First-principles data

Within HSE06, Mg on Hf's site next to Ti on Hf's site in monoclinic HfO2 in P21/c (charge -1, spin 1/2, about C1 symmetry, nucleus: Ti with 7 O at 1.78 to 2.40 Å, part of the defect, 4.2 Å from the atom with the most spin) (remark: not checked against measurements; this charge is never the stable one) is found to have a quadrupole coupling eQVzz/h of ⁴⁷Ti of -20.8 MHz and a field-gradient asymmetry η of 0.84. Zn on Ti's site in rutile TiO2 in P42/mnm (charge -1, spin 1/2, about Cs symmetry, nucleus: Ti with 6 O at 1.92 to 2.03 Å, 4.52 Å from the atom with the most spin, mean of 2 alike) was studied in r2SCAN on HSE06 geometries (remark: this charge is never the stable one), where its quadrupole coupling eQVzz/h of ⁴⁷Ti equals -18.0 MHz and its net spin on the atom (in its Voronoi cell) equals 0.000 electrons. Within HSE06, a substitutional titanium impurity at the silicon site neighboring a substitutional chlorine impurity at the carbon site in 4H-silicon carbide in P6$_{3}$mc, No. 186 (4H polytype, charge -1, spin 1, on the quasi-cubic site of C and the quasi-cubic site of Si, about Cs symmetry, nucleus: Ti with 4 C at 2.05 to 2.47 Å and 1 Cl at 2.37 Å, part of the defect and with the most spin) (remark: not checked against measurements) is found to have a quadrupole coupling eQVzz/h of ⁴⁷Ti of 34.1 MHz and a field-gradient asymmetry η of 0.13. Hydrogen in an interstitial position neighboring a substitutional titanium impurity at the hafnium site in HZO in Pc, No. 7 (polar orthorhombic phase, Hf and Zr in alternate (001) planes, charge -2, spin 1/2, about C1 symmetry, nucleus: Ti with 7 O at 2.05 to 2.51 Å, part of the defect and with the most spin) was studied in DD-PBE0 on HSE06 geometries (remark: not checked against measurements), where its quadrupole coupling eQVzz/h of ⁴⁷Ti equals 47.8 MHz. A substitutional ruthenium impurity at the titanium site in tetragonal strontium titanate in I4/mcm, No. 140 (charge +1, spin 3/2, about C1 symmetry, nucleus: Ti with 6 O at 1.87 to 2.04 Å, 3.93 Å from the atom with the most spin, mean of 3 alike) was studied in r2SCAN on HSE06 geometries (remark: not checked against measurements; some of the distortion may be the host's own), where its quadrupole coupling eQVzz/h of ⁴⁷Ti equals 10.2 MHz. A substitutional titanium impurity at the aluminum site neighboring a substitutional beryllium impurity at the aluminum site in w-aluminum nitride (charge +1, spin 1/2, about Cs symmetry, nucleus: Ti with 4 N at 1.91 Å, part of the defect, 5.0 Å from the atom with the most spin) was studied in DD-PBE0 on HSE06 geometries (remark: not checked against measurements), where its quadrupole coupling eQVzz/h of ⁴⁷Ti equals 12.4 MHz. Within PBEsol on HSE06 geometries, a substitutional titanium impurity at the magnesium site neighboring a substitutional boron impurity at the magnesium site in rock-salt magnesium oxide (charge 0, spin 3/2, about C1 symmetry, nucleus: Ti with 6 O at 2.08 to 2.26 Å, part of the defect and with the most spin) (remark: not checked against measurements; a state with opposed spins is lower; the ground state is unsure) is found to have a quadrupole coupling eQVzz/h of ⁴⁷Ti of -21.0 MHz.